formula & space group & system & theory & remark & formation energy [eV] \\
\hline
Pb$_{4}$S$_{3}$Se & Cmmm & neutral V$_{Pb}$ (site 2 of 4), 32-atom simulation cell, with respect to the elemental phases & r2SCAN+rVV10 & doubtful: it includes the strain energy of another functional's geometry & 2.86 \\
Y$_{2}$TiNbGe$_{2}$ & P$\bar{4}$m2 & neutral V$_{Y}$, 24-atom simulation cell, with respect to the elemental phases & TM & doubtful: it includes the strain energy of another functional's geometry & 3.91 \\
Ni$_{2}$TlSe$_{2}$ & I4/mmm & neutral Se$_{Ni}$, 25-atom simulation cell, with respect to the elemental phases & DFT (LDA) & doubtful: it includes the strain energy of another functional's geometry & 1.18 \\
CsScHgF$_{6}$ & P312 & neutral Ne$_{i}$, 27-atom simulation cell, with respect to the elemental phases & DFT (r2SCAN) & - & 0.00 \\
CaRh2O6 & P-31m & neutral Rh vacancy, 27-atom cell, from the pure elements & DFT (r2SCAN) & doubtful & 6.30 \\
MgTiPd$_{14}$ & P4/mmm & neutral Mg$_{Pd}$ (site 2 of 5), 32-atom simulation cell, with respect to the elemental phases & TM & doubtful: it includes the strain energy of another functional's geometry & -1.69 \\
InGa2As2Sb & Cm & neutral H interstitial, 36-atom cell, from the pure elements & SevenNet-l3i5 (machine-learned potential) & - & 1.00 \\
TiPd12Sn3 & P4/mmm & neutral Pd vacancy (site 5 of 5), 32-atom cell, from the pure elements & DFT (r2SCAN) & - & 1.15 \\
Ti$_{6}$RuAlC$_{4}$ & P$\bar{6}$m2 & neutral Ru$_{Ti}$ (site 1 of 3), 48-atom simulation cell, with respect to the elemental phases & DFT (PBEsol) & - & 1.08 \\
Pd$_{2}$AuSn & P4/mmm & neutral O$_{i}$, 32-atom simulation cell, with respect to the elemental phases & hybrid DFT (HSE06) & doubtful: it includes the strain energy of another functional's geometry & 0.31 \\
NbMo$_{3}$S$_{8}$ & - & neutral V$_{Mo}$ (site 3 of 3) in a sheet, 36-atom simulation cell, with respect to the elemental phases & rMS-RPBEl & doubtful: it includes the strain energy of another functional's geometry & 6.70 \\
W$_{2}$S$_{3}$Te & P2/m & neutral Te$_{W}$ (next to 5 S and 1 Te), 24-atom simulation cell, with respect to the elemental phases & rVV10 & - & 5.23 \\
SrCuP & P$\bar{6}$m2 & neutral V$_{P}$, 24-atom simulation cell, with respect to the elemental phases & DFT (PBEsol) & - & 3.47 \\
Hf$_{2}$GaN & P6$_{3}$/mmc & neutral V$_{Hf}$, 32-atom simulation cell, with respect to the elemental phases & SevenNet-l3i5 (machine-learned potential) & - & 2.79 \\
Mo2Se3Te & Pm & neutral Se-on-Te antisite, 24-atom cell, from the pure elements & r2SCAN+D3(BJ) & - & -0.32 \\
NaLiH$_{2}$S$_{2}$ & C2 & neutral Li$_{Na}$, 24-atom simulation cell, with respect to the elemental phases & DFT (r2SCAN) & - & -0.03 \\
Mg$_{3}$Ni$_{4}$P$_{4}$ & C2/m & neutral B$_{i}$, 33-atom simulation cell, with respect to the elemental phases & r2SCAN+rVV10 & - & 1.71 \\
NaInGe & F-43m & neutral Ge interstitial, 24-atom cell, from the pure elements & MS-PBEl & doubtful: it includes the strain energy of another functional's geometry & 1.68 \\
RbBeF$_{3}$ & P2$_{1}$2$_{1}$2$_{1}$ & neutral V$_{F}$ (site 3 of 3), 40-atom simulation cell, with respect to the elemental phases & hybrid DFT (HSE06) & - & 6.95 \\
Pd$_{6}$AuSb$_{2}$ & C2/m & neutral V$_{Pd}$ (next to 1 Au, 8 Pd and 3 Sb), 36-atom simulation cell, with respect to the elemental phases & hybrid DFT (HSE06) & doubtful: it includes the strain energy of another functional's geometry & 1.13 \\
Ta$_{3}$Au$_{2}$ & I4/mmm & neutral V$_{Ta}$ (next to 2 Au and 12 Ta), supercell of 25 atoms, under tantalum-rich conditions & DFT (PBEsol) & - & 3.26 \\
SrMg$_{2}$Au$_{4}$Al & R$\bar{3}$m & neutral Al$_{i}$, 32-atom simulation cell, with respect to the elemental phases & vdW-DF-C09 & doubtful: it includes the strain energy of another functional's geometry & 0.36 \\
IrCo$_{3}$Al$_{4}$ & P4/mmm & neutral Al$_{Co}$ (site 3 of 3), 32-atom simulation cell, with respect to the elemental phases & DFT (PBEsol) & - & 1.72 \\
MgAuIn & P$\bar{6}$2m & neutral Au$_{Mg}$, 27-atom simulation cell, with respect to the elemental phases & PET-OMat-S (machine-learned potential) & - & 0.67 \\